- Hf2NbSi2(221) slab [P4/mbm]: r2SCAN specific surface energy 2.4 J m⁻²
- Na2Ca3Si3O10 [C2/c]: a search for hops corrected in HSE06 (with a learned potential, which alone relaxed some or all structures) HSE06-calculated migration energy E_m for 3D diffusion of H_i 0.796 eV
- Mg3NiO4(100) slab [Pm-3m]: r2SCAN H2O adsorption energy at a metal or metalloid cation site -0.64 eV, NH3 adsorption energy at a metal or metalloid cation site -0.64 eV, H2O adsorption energy minus NH3 adsorption energy on a metal/metalloid cation 0.00 eV
- scandium sesquitelluride [Fddd], Na interstitial: a hydrogen-like model (on r2SCAN+rVV10's band mass) (remark: a hydrogen-like estimate) donor ionisation energy (E_C − E_D) 0.01 eV, ionization energy of the deepest defect level, measured from the nearer band edge 0.01 eV
- Fe3CoAl4(104) slab [P4/mmm]: BEEF-vdW, on RPBE's structures H adsorption energy (BEEF-vdW) -0.57 eV, S adsorption energy (BEEF-vdW) -2.34 eV, E_ads(H) − E_ads(S) (BEEF-vdW) 1.78 eV
- Cu2Al2Te3S [C2]: r2SCAN formation energy from the elements -0.5 eV atom⁻¹
- In2Te2S [Imm2]: HSE06 computed electronic band gap 1.9 eV
- rutile tin(IV) oxide(210) slab: r2SCAN specific surface energy 1.6 J m⁻²
- Ba2Mn2Bi2O [P6_3/mmc]: r2SCAN site magnetic moment (max.) 3.68 Bohr magnetons, magnetisation μ_0M 0.00 T, energy gain of the FM state over the most stable alternative spin configuration -91 meV per magnetic atom
- Na2MgBr2Cl2 [Cmmm]: r2SCAN+rVV10 formation energy from the elements -2.0 eV atom⁻¹
- Ag2In2Se3S [C2], Mg-for-Ag substitution: a hydrogen-like model (on r2SCAN+rVV10's band mass) (remark: a hydrogen-like estimate) donor ionisation energy (E_C − E_D) 0.01 eV, ionization energy of the deepest defect level, measured from the nearer band edge 0.01 eV
- pyrochlore Lu2Ru2O7, B interstitial: r2SCAN volume occupied by a single inserted B atom 8.7 Å³, Δμ_tot of the cell upon incorporation of a single B atom 0.93 Bohr magnetons
- beta-distrontium silicate(10-1) slab [P2_1/c]: G0W0@r2SCAN, with the vacuum from r2SCAN ionization energy (G0W0) 7.36 eV, G0W0 electron affinity -0.14 eV
- La2Zr3O9 [C2/m]: r2SCAN+rVV10 formation energy from the elements -3.7 eV atom⁻¹
- Zr2Al3C4 [P63/mmc]: PBEsol bulk elastic modulus 200 GPa; vs experiment: Zr2Al3C4 (P63mc): bulk modulus = 195 GPa (ceramic)
- Ba3Y2WO9 [Immm]: r2SCAN formation energy from the elements -3.3 eV atom⁻¹